Simulation summary

Crystal; Space group; System; Theory; Remark; ⁶⁷Zn electric quadrupole coupling e²qQ/h [MHz]; Atomic spin population (Voronoi partitioning) [electrons]
zinc(II) oxide; -; Pt_Zn, charge +2, spin 1, about C3v symmetry, nucleus: Zn with 4 O at 1.92 to 2.07 Å, 3.04 Å from the atom with the most spin, mean of 3 alike; PBEsol on HSE06 geometries; the ground state is unsure; 29.2; 0.001
InGaZnO4; P2/m; N on O's site next to a vacancy of Zn, Ga and Zn ordered in rows, charge -2, spin 1/2, on the O site with 2 Ga and 2 Zn at a mean 2.03 Å, about Cs symmetry, nucleus: Zn with 1 N at 1.95 Å and 4 O at 2.00 to 2.15 Å, 1.95 Å from the atom with the most spin; PBEsol on HSE06 geometries; -; -16.9; 0.009